compound & symmetry & method & density [g/cc] & E$_{hull}$ (compound itself excluded from the hull) [meV/atom] & cohesive energy of the solid [eV per atom] & electronic DOS g(E$_{F}$) [per eV per atom] \\
\hline
Ba9Sn5Br16 & R-3m & r2SCAN meta-GGA & 4.64 & 30 & 3.94 & 0.07 \\